DFT results

F10K4Zn3 (space group I4/mmm)
functional: fully quasi-harmonic phonons in HSE06 (with r²SCAN's k-mesh correction)
mean linear thermal expansion at 300 K in the full quasi-harmonic approximation by HSE06: 24.5 10⁻⁶/K

As3In4P (space group Pmm2)
functional: hybrid DFT (HSE06)
mean linear thermal expansion at 300 K in the full quasi-harmonic approximation by HSE06: 5.4 10⁻⁶/K
share of the positive part of the expansion at 300 K that modes with a negative Grüneisen parameter cancel, by HSE06: 21 %